DFT results

| Crystal | Space group | Case | Method | Remark | Result |
|---|---|---|---|---|---|
| zinc-blende Sn$_{0.5}$Ge$_{0.5}$ (110) | - | slab thickness 6.5 Å, H-passivated | HSE06 hybrid DFT | - | theoretical smallest valence-to-conduction band gap at the same k-point 2.015 eV |
| cristobalite-like boron arsenate | - | - | r2SCAN meta-GGA | - | ΔH$_{f}$ -1.83 eV atom⁻¹ |
| TiTaSi$_{4}$ (110) | F222 | t$_{film}$ = 6.3 Å | DFT (PBE) | - | surface formation energy 2.41 J/m2 |
| CuP$_{2}$ (copper diphosphide) | P2$_{1}$/c | (001) slab, t$_{film}$ = 13.7 Å | DFT (PBEsol) | doubtful: the gap is so narrow that the bands may be crossed or inverted | theoretical smallest valence-to-conduction band gap at the same k-point 0.233 eV |
| SnSi$_{5}$C$_{6}$ | Cm | - | GFN1-xTB (tight binding) | - | theoretical band-gap energy 1.76 eV |
| NbSSe | R3m | sheet, 3 layers | PBE+D3(BJ) | - | DOS within ~0.2 eV of E$_{F}$ 0.888 states/eV per atom |
| NaLiAl2O4 | C2/m | - | DFT (PBEsol) | - | shortest interatomic distance 1.909 Å |
| MoSTe | P-3m1 | I substituting for Te, -0.8% biaxial strain in the (0001) plane (indexed on the ordered cell), 25% I doping | DFT-LDA | - | theoretical energy gap between occupied and unoccupied states 0.000 eV |
| ilmenite sodium niobate (10-11) | - | t$_{film}$ = 4.5 Å | MACE-MPA-0 (machine-learned potential) | - | surface formation energy 0.61 J/m2 |
| Ga7P6As | Cm | Al substituting for Ga (site 2 of 4), 1 in 14 | PBE+D3 | doubtful: it includes the strain energy of another functional's geometry | substitution energy E$_{sub}$ -0.39 eV |
| HfSn$_{3}$Te$_{2}$S$_{6}$ | - | 2D slab | r2SCAN meta-GGA | - | average nearest-neighbor distance ⟨d$_{NN}$⟩ 2.604 Å; thickness d from the bottommost to the topmost atom 3.965 Å; cell parameter a 3.746 Å; b-axis length 13.14 Å; mean bond length at the S site for 3-fold coordination 2.583 Å; mean bond length at the Te site for 3-fold coordination 2.917 Å |
| ordered PtSe$_{0.25}$S$_{0.75}$Te | - | 2D slab | GLLB-SC | - | m$_{e}$* 1.12 m_e |
| Sn$_{3}$Ge$_{6}$Se$_{4}$S$_{2}$Te$_{3}$ | Cm | - | DFT (PBE) | - | ρ$_{calc}$ 5.442 g/cc; average nearest-neighbor distance ⟨d$_{NN}$⟩ 2.723 Å; cell parameter a 7.141 Å; b-axis length 12.35 Å; c 10.76 Å; interaxial angle β in the conventional cell 90.05 ° |
| TiHfCN | R-3m | - | MACE-MPA-0 (machine-learned potential) | - | second-order elastic constant C$_{44}$ 182.2 GPa |
| ZrMoPt$_{4}$Si$_{6}$ | Pm | - | DFT (PBEsol) | - | cell parameter a 5.503 Å; b-axis length 3.550 Å; c 9.353 Å |
| WMo2 | C2/m | (010) surface, 6.6 Å film | r2SCAN meta-GGA | doubtful: it includes the strain energy of another functional's geometry | surface formation energy 3.30 J/m2 |